Simulation summary

Calculations on orthorhombic BiBr<sub>2</sub>F in Immm with an optimally tuned hybrid (PBE-based, with a spin-orbit correction) yield a calculated difference between the minimum direct gap and the fundamental gap with the optimally tuned hybrid functional of 0.09 eV.